Simulation summary

Compound	Symmetry	Functional	Relative energy (octahedral 1T polymorph taken as zero) [meV/atom]
HfS2	P6_3/mmc	r2SCAN+rVV10	246.0